{"formula": "Si dangling bond with three Si back-bonds near the SiO₂/Si₀.₇₅Ge₀.₂₅(001) interface, the Si₀.₇₅Ge₀.₂₅ strained to Si", "case": "0.8 Å into the Si0.75Ge0.25 from interface 2, total charge 0, reaction: Si• + NH3 → Si-NH2 + H", "xc": "RPBE", "remark": "one path at one site in one model; the bonds that change differ from those named; the released atom ends up bonded, not free; the products have a lower arrangement; not checked against measurements", "final-state energy on the reaction path, measured from the unreacted neutral dangling bond and isolated NH₃ [eV]": 1.20}
{"formula": "O₂Si≡Si• centre near the SiO₂/Si(110) interface", "case": "1.4 Å into the amorphous SiO2 from interface 1, total charge 0, reaction: Si• + NH3 → Si-NH2 + H", "xc": "HISS", "remark": "one path at one site in one model; the released atom ends up bonded, not free; an end point may not be fully relaxed; the path dips below its end; not checked against measurements", "final-state energy on the reaction path, measured from the unreacted neutral dangling bond and isolated NH₃ [eV]": -0.05}